| compound | symmetry | functional | remark | result |
|---|---|---|---|---|
| Lu₆SbTe₅ | P-3m1, #164 | r2SCAN+rVV10 | - | spectral width of the hyperbolic region 0.00 eV; chroma 10; lightness index L* 59; a* 2; CIELAB b* 10; minimum plasma energy over polarizations 4.23 eV |
| Tl₂Sr₂C₃O₉ | I2₁3, #199 | DFT (r2SCAN) | - | total magnetic moment per atom 0.00 μB/atom |
| O3-CrKO₂ | - | r2SCAN+U+rVV10 | - | maximum atomic magnetic moment μ_max 2.46 Bohr magnetons; net magnetization 0.00 T; energy of the lowest non-ferromagnetic order relative to the ferromagnetic state -5 meV per magnetic atom |
| YFe2Al2 | I4/mmm | DFT (r2SCAN) | - | total magnetic moment per atom 0.00 μB/atom |
| CdBa₂P₂ | Cmc2₁, #36 | hybrid DFT (HSE06) | - | theoretical E_gap 1.40 eV |
| AcCl₃ | P6₃/m, #176 | DFT (LDA) | - | absorption length at 30.4 nm (TDDFT) 140.2 nm; absorption length at 58.4 nm (TDDFT) 7.4 nm; reflectance at a wavelength of 30.4 nm from time-dependent density functional theory 0.45 %; reflectance at a wavelength of 58.4 nm from time-dependent density functional theory 10.6 %; ratio of the absorption depth at 30.4 nm to that at 58.4 nm 19.0 |
| NaCaVO4 | Cmcm | DFT (PBEsol) | without LO-TO splitting | highest optical phonon frequency at Γ 898 cm-1 |
| Ru₃Zr₃GeAs₂ | P-62m, #189 | DFT (r2SCAN) | - | average volume per atom 16.4 Å³ per atom |